First-principles data

According to HSE06, a Si dangling bond (backed by three O) with B in place of the Si near the interface of SiO2 on Si0.5Ge0.5(001) strained to Si (depth in a-SiO2 = 3.2 Å, relative to interface 2) (remark: one site in one model; shallow levels aren't counted) has a charge state stable throughout the band gap of Si0.5Ge0.5 of 0.00 e.
At the ωB97X-D3(BJ) level, the gas-phase oxidative addition Rh(C2H4)Cp + GeH4 → RhH(C2H4)(GeH3)Cp shows a charge on the rhodium centre in the product by Hirshfeld partitioning of 0.29 e.